orthorhombic intermetallic NbWMo4 [#35] / PET-OMAD-S (machine-learned potential) / mean atomic volume 15.7 Å3/atom
monoclinic aluminum indium tin oxide Al3InSnO8 [#8] / PBEsol / mean atomic volume 11.7 Å3/atom